holmium manganite (P6₃cm) by r2SCAN+U -> field gradient Vzz (Mn) 0.94 ×10²¹ V/m², field gradient's asymmetry (Mn) 0.34, quadrupole coupling size (Mn) 7.53 MHz, highest NQR line (Mn) 2.21 MHz
Sc₄ZrRh₅ (P4/mmm) by r²SCAN -> interband ε2 (0.5 eV) 73, interband ε2 (0.75 eV) 43, interband ε2 (1 eV) 29, interband ε2 (1.25 eV) 22, interband ε2 (1.5 eV) 16, interband ε2 (2 eV) 11
Pd4Sn3 (I4/mmm) by r²SCAN -> permittivity at 633 nm (ε1) -13, permittivity at 633 nm (ε2) 17
IrSn₃S (C2/c) by r²SCAN -> distance to the next valence band 0.50 eV
WNi₁₂Zn₃ (P4/mmm) by r²SCAN -> field gradient Vzz (W) 2.08 ×10²¹ V/m², field gradient's asymmetry (W) 0.00
Ni₃Ge (P6₃/mmc) by r²SCAN -> elastic constant (C11) 338 GPa, elastic constant (C12) 157 GPa, elastic constant (C13) 144 GPa, elastic constant (C33) 370 GPa, elastic constant (C44) 47.8 GPa
BaAgScTe₃ (P2₁/m) by r2SCAN+rVV10 -> electrons per atom (filled shells, Te 5s) 1.8, band centre from the valence band top (filled shells, Te 5s) -10.92 eV, electrons per atom (filled shells, Te 5p) 4.9, band centre from the valence band top (filled shells, Te 5p) -2.43 eV
RbPtNp2S4 (Cmcm) by r²SCAN -> net magnetic moment 0.89 μB per atom